First-principles data

* Cu2LuSi2 (1 0 1) in I4/mmm, terminated by a half-occupied layer of Lu, with Cu beneath: r2SCAN Δz of surface Lu (positive away from the slab center) -0.34 Å